Q: What does rev-vdW-DF2 give for Rh2CoAl4 (P4/mmm, tetragonal)?
A: The theoretical E_gap is 0.0 eV.

Task: estimate the LDA result for NbHf2Se2Te4 (P3m1, trigonal).
Answer: electronic density of states near the Fermi level (within about 0.2 eV) 0.649 states/eV per atom

Task: estimate the HSE06 result for PtWSe4 (R-3m).
Answer: theoretical E_gap 0.0 eV

Q: What does r²SCAN+rVV10 give for PdCrSe4 (P2/m, monoclinic)?
A: The Se-site bond length averaged over the 3 nearest neighbours is 2.510 angstrom.